Computed values

We ran HSE06 hybrid DFT on orthorhombic rubidium hexafluoroplumbate(IV) (Cmcm) and found that its computed energy band gap is 4.49 eV.
We ran r2SCAN meta-GGA on monoclinic CrVO3(OH) (Pm) and found that its computed energy band gap is 0.13 eV.